Simulation summary

PrGeH in Cmcm by DFT (r2SCAN) => bulk elastic modulus 75 GPa
ZrIn in P4/mmm by DFT (r2SCAN) => bulk elastic modulus 101 GPa
Ca$_{4}$CdIn$_{3}$ in I4/mmm, #139 by DFT (r2SCAN) => bulk elastic modulus 37 GPa
Pr$_{2}$Ni$_{3}$Si$_{5}$ in Ibam, #72 by DFT (r2SCAN) => bulk elastic modulus 133 GPa
Ti5Mo3 in Pmm2 by r2SCAN+rVV10 => bulk elastic modulus 153 GPa
Ta$_{2}$Ge in I4/mcm, #140 by r2SCAN+rVV10 => bulk elastic modulus 219 GPa
YMgSn in I4/mmm by DFT (r2SCAN) => bulk elastic modulus 61 GPa
LuNb$_{2}$B$_{4}$ in Immm, #71 by DFT (r2SCAN) => bulk elastic modulus 235 GPa